First-principles data

formula; system; functional; remark; quadrupole coupling C_Q of ¹⁷O [MHz]
amorphous InGaZnO4 (cooled at 3 K/ps); "O atom (bonded to 1 In, 1 Ga and 1 Zn; 3.80 Å from the defect) at interstitial H (charge -1; as a hydroxyl; nearest metals Zn at 2.2 Å, In at 2.6 Å, Ga at 2.6 Å, In at 2.7 Å and In at 2.8 Å)"; LAK on r2SCAN geometries; "such values missed their lab check; a learned potential made the glass; metals trap two of the electrons, and in HSE06 such forms are almost never as stable as charge +1; includes a lasting rearrangement of the glass"; 3.88